At the r²SCAN ΔSCF on r²SCAN+rVV10 geometries level, a surface Hf atom (bonded to 6 O, and to F of the adsorbate; 1.6 Å below the adsorbate-free surface's top heavy atom; one of 2 alike) beside intact adsorbed HfF4 on hydroxylated monoclinic HfO2 (-111) facet with 2.3 terminal OH and 2.3 μ-OH groups per nm² (at a coverage of 0.76/nm²) (remark: its lab check passed, but had no case like this; less sure for a transition metal in a compound) shows a core-level Hf 4f7/2 binding-energy shift (relative to the substrate's own line) of 0.26 eV, an initial-state part of the Hf 4f7/2 shift (relative to the substrate's own line) of 0.05 eV and a final-state (screening) part of the Hf 4f7/2 shift (relative to the substrate's own line) of 0.21 eV.